{"formula": "amorphous phase of SrTiO3", "case": "reaction Sr-O + NH3 → Sr-NH2 + H-O of one molecule with one Sr-O bond, at one 2.5 Å bond picked as typical, with the attacked Sr bonded to 8 O, and the leaving O to 1 Ti and 4 Sr at angles of 87°, 95°, 104° and 105° to the bond, in the product", "xc": "r2SCAN+rVV10", "remark": "a learned potential made the glass; other bonds change too; the attacked bond doesn't fully break", "distance from the attacked Sr to the leaving O [Å]": 2.65, "distance from the attacked Sr to the molecule's N [Å]": 2.89, "distance from the molecule's N to the transferred H [Å]": 3.38, "distance from the leaving O to the transferred H [Å]": 0.98}